Within PBE, CaMgO2 in Imma, #74 is found to have a relative energy E_rel (reference: P4/mmm ordering) of -35.96 meV per atom.
Within rev-vdW-DF2, CoNi3Si8 in I4/mmm, #139 (remark: doubtful: it includes the strain energy of another functional's geometry) is found to have a relative energy E_rel (reference: P4/mmm ordering) of -4.405 meV per atom.
ordered Zr0.75Ti0.25N in I4/mmm, #139 was studied in PET-OMAD-S (machine-learned potential), where its relative energy E_rel (reference: P4/mmm ordering) equals 3.126 meV per atom.
Within SevenNet-l3i5 (machine-learned potential), ScGaN2 in Fd-3m is found to have a relative energy E_rel (reference: P4/mmm ordering) of -21.55 meV per atom.
Within revTPSS, ZrNbN2 in Fd-3m (remark: doubtful: it includes the strain energy of another functional's geometry) is found to have a relative energy E_rel (reference: P4/mmm ordering) of -23.73 meV per atom.
CsPbBr2I in Imma, #74 (ordered C2/m structure) was studied in HSE06 (remark: doubtful: it includes the strain energy of another functional's geometry), where its relative energy E_rel (reference: P4/mmm ordering) equals 1.680 meV per atom.
Within PBEsol+D3, ordered LiBr0.5Cl0.5 in Imma, #74 (remark: doubtful: it includes the strain energy of another functional's geometry) is found to have a relative energy E_rel (reference: P4/mmm ordering) of -2.741 meV per atom.
Within LAK, MnNi3Al2 in I4/mmm, #139 (I4/mmm configuration, 56% heteroatomic pairs) (remark: doubtful: it includes the strain energy of another functional's geometry) is found to have a relative energy E_rel (reference: P4/mmm ordering) of -4.082 meV per atom.